Calculated properties

Ti5GeSb2 [C2/c, No. 15] | LDA | DOS within ~0.4 eV of E_F 0.916 states/eV per atom
Hf3ZrIn3 [P63/m, No. 176] | HSE06 | DOS within ~0.4 eV of E_F 0.479 states/eV per atom
beta-niobium hemicarbide [P-31m, No. 162], Pb incorporated on the Nb sublattice, 1 in 18 | r2SCAN | DOS within ~0.4 eV of E_F 0.441 states/eV per atom
La2Zn3Ge [Pmm2] | GAM | DOS within ~0.4 eV of E_F 0.930 states/eV per atom
Ni6BSn2 [Fm-3m, No. 225], neutral B-on-Ni antisite, 36-atom cell | MGGAC | DOS within ~0.4 eV of E_F 0.535 states/eV per atom
Sc3Co2Al4 [P-6, No. 174], Zn incorporated on the Al sublattice (8-fold site), 1 in 12 | r2SCAN | DOS within ~0.4 eV of E_F 0.535 states/eV per atom | spin polarization near E_F -7.85 % | total magnetic moment per cell 1.619 Bohr magnetons | maximum site-projected spin moment 0.756 Bohr magnetons
HfTaFe4 [F-43m] | r2SCAN | DOS within ~0.4 eV of E_F 0.700 states/eV per atom | spin polarization near E_F 0.02 % | maximum site-projected spin moment 2.356 Bohr magnetons
V6MnIn [Pm-3] | r2SCAN | DOS within ~0.4 eV of E_F 0.941 states/eV per atom
W5Cr3N8 [P3m1, No. 156], Ti incorporated on the Cr sublattice (site 1 of 3), 16.7% Ti | PBEsol | DOS within ~0.4 eV of E_F 0.515 states/eV per atom | spin polarization near E_F 18.29 % | total magnetic moment per cell 9.1 Bohr magnetons | maximum site-projected spin moment 1.507 Bohr magnetons
Zr8C5N3 [R-3m, No. 166], O incorporated on the N sublattice, 1 in 6 | r2SCAN | DOS within ~0.4 eV of E_F 0.234 states/eV per atom
Sc5Ge3 [P63/mcm, No. 193], Ag incorporated on the Sc sublattice (15-fold site), 1 in 20 | HSE06 | DOS within ~0.4 eV of E_F 0.404 states/eV per atom
NaCl-type lutetium monosulfide, Cl incorporated on the S sublattice, 12.5% Cl | PBEsol (remark: doubtful: the k-mesh, or the interpolation on it, may be too coarse) | DOS within ~0.4 eV of E_F 0.422 states/eV per atom